Computed values

| Compound | Case | Theory | Remark | log10 rate constant (s⁻¹) for the lowest-barrier formation of H<sub>2</sub> from two metal-bound H, q = 0, T = 100 °C | log10 rate constant (s⁻¹) for the lowest-barrier formation of H<sub>2</sub> from two metal-bound H, q = 0, T = 250 °C |
|---|---|---|---|---|---|
| V_O with two trapped H atoms in a-InGaZnO<sub>4</sub> quenched at 3 K/ps | site-averaged value | HSE06 + transition-state theory with r2SCAN prefactors | a learned potential made the glass; not checked against measurements; in r2SCAN it would probably ionise first at some sites | -3.2 | 1.5 |